With r²SCAN, we obtain for Sr$_{5}$AgIn$_{4}$ (P4/mmm) a partial DOS of Sr 4d states at E$_{F}$ per eV and Sr atom of 0.46, a partial DOS of Ag 4d states at E$_{F}$ per eV and Ag atom of 0.024, a partial DOS of In 5s states at E$_{F}$ per eV and In atom of 0.041 and a partial DOS of In 5p states at E$_{F}$ per eV and In atom of 0.58.

With r²SCAN, we obtain for Mg$_{2}$AgIn$_{3}$ (Pmm2) a partial DOS of Ag 4d states at E$_{F}$ per eV and Ag atom of 0.044, a partial DOS of In 5s states at E$_{F}$ per eV and In atom of 0.10 and a partial DOS of In 5p states at E$_{F}$ per eV and In atom of 0.47.